Simulation summary

| compound | system | theory | remark | transition level above valence band of amorphous La2O3 (0/-1) [eV] |
|---|---|---|---|---|
| near-interfacial V_O defect with one H atom added, a-La₂O₃ on a-SiO₂ | 0.5 Å into the a-La₂O₃ from interface 1 | hybrid DFT (HSE06) | one site in one model; a metastable level; includes a wider rearrangement of the stack; this method missed its lab check | 3.06 |